Simulation summary

LiBi3 in Pmmm
functional: r2SCAN
magnetization M: 0.00 Bohr magnetons per atom

Sc12C5S7 in P-31m, (11-20)-oriented surface
functional: r2SCAN
surface energy per unit area: 1.21 J m⁻²

Sc2Se3 in Fddd
functional: r2SCAN
ΔEf: -1.97 eV per atom

InSn3 in P-4m2
functional: r2SCAN
ΔEf: 0.07 eV per atom

SrLaY3Ge3O13 in P63
functional: r2SCAN
K0: 128 GPa

HfNbC2 in P63/mmc
functional: r2SCAN
K0: 272 GPa

Ta3B2 in P4/mbm, (2 0 1)-oriented surface
functional: r2SCAN
surface energy per unit area: 3.26 J m⁻²

Li2BaBiF6 in Fm-3m
functional: r2SCAN
root-mean-square Fermi speed ⟨v_F²⟩^(1/2): 4.86 10⁵ m/s
plasma frequency along the a axis: 2.31 eV
ωp (E ∥ b): 2.31 eV
intraband plasma frequency for c-axis polarisation: 2.31 eV

Ga4O3(AsO4)2 in P1
functional: r2SCAN+D4
magnetization M: 0.00 Bohr magnetons per atom

Bi4As2Se3 in P-3m1
functional: r2SCAN+rVV10
average volume per atom: 28.0 Å³/atom

RhIr3O8 in Cmmm
functional: r2SCAN
ΔEf: -0.97 eV per atom

Ag2BiNi3O8 in P4332
functional: r2SCAN+U
crystallographic density Dx: 7.17 g cm⁻³
formation energy ΔEcp relative to the most competing phases: 88 meV atom⁻¹
electronic DOS g(EF): 0.44 per eV per atom

K2CuAl3Te6 in C2/c, temperature: 300
functional: Boltzmann equation in r2SCAN
orientation-averaged phonon thermal conductivity at 300 K from r²SCAN Boltzmann transport calculations: 0.34 W m-1 K-1
worst-direction phonon thermal conductivity kph at 300 K (Boltzmann transport, r2SCAN): 0.21 W m-1 K-1
lattice thermal conductivity anisotropy ratio κ_max/κ_min at 300 K (BTE, r2SCAN): 2.07
mean relative phonon linewidth at 300 K (r2SCAN): 7.2 %
r2SCAN coherence fraction κC/(κP + κC) at 300 K: 54 %

Bi6O6TeBr4 in Amm2
functional: HSE06
crystallographic density Dx: 7.76 g cm⁻³

Zn2SiSe4 in I-42m
functional: G0W0@r2SCAN (with r2SCAN's spin-orbit coupling added)
theoretical minimum direct band gap (G0W0+SOC): 3.61 eV
theoretical energy of the minimum direct gap above Eg in G₀W₀ with SO coupling: 0.00 eV

Ca3YO4 in Cmmm
functional: r2SCAN
K0: 127 GPa

MgBeF4 in I41/a, temperature: 300
functional: Boltzmann equation in PET-MAD, on a structure that the potential relaxed and DFT didn't
average lattice thermal conductivity at 300 K from the Boltzmann transport equation with a machine-learned potential: 3.44 W m-1 K-1
largest eigenvalue of the κl tensor at 300 K (MLIP + BTE): 4.13 W m-1 K-1
smallest eigenvalue of κ_lat (ML potential, phonon BTE, T = 300 K): 2.06 W m-1 K-1
κph anisotropy ratio (max/min, 300 K, MLFF + BTE): 2.01
average isotopically pure lattice thermal conductivity at 300 K (BTE, machine-learning potential): 3.45 W m-1 K-1
mean ratio of phonon linewidth to phonon frequency at 300 K from the Boltzmann equation with MLIP force constants: 3.70 %

NaGaSb4 in Pnma
functional: r2SCAN+rVV10
ΔEf: -0.21 eV per atom

Ba3Ti3H2O7 in P4/mmm
functional: r2SCAN
ΔEf: -2.79 eV per atom

NiTi2O5 in C2/c
functional: r2SCAN
magnetization M: 0.00 Bohr magnetons per atom

K2PbUO6 in Fm-3m, (2 1 0)-oriented surface
functional: r2SCAN
remark: may be polar
surface energy per unit area: 0.94 J m⁻²

CrF2 in P21/c
functional: r2SCAN
ΔEf: -2.70 eV per atom
measured: formation enthalpy = -181 kcal/mol (single crystal, 298 K)

RbNbSe3 in P212121
functional: r2SCAN+rVV10
average volume per atom: 27.6 Å³/atom

CaMg2Ga2P4 in R-3m
functional: r2SCAN
magnetization M: 0.00 Bohr magnetons per atom